{"compound": "β-ZrF4(100) with one added ZrF4 unit", "system": "ligand transfer F* + NbCl5 → Cl* + NbFCl4, which hands Cl to the added Zr atom (originally bonded to 6 F), 1.54 nm² cell", "method": "r2SCAN+rVV10", "r(Cl-Zr) at the TS, bond formed [Å]": 2.41, "r(Nb-F) at the TS, bond formed [Å]": 2.02, "interatomic Nb-Cl distance in the activated complex (bond cleaved by the reaction) [Å]": 3.52, "interatomic F-Zr distance in the activated complex (bond cleaved by the reaction) [Å]": 2.18, "lower bound for the TS imaginary mode (magnitude) [cm-1]": 36}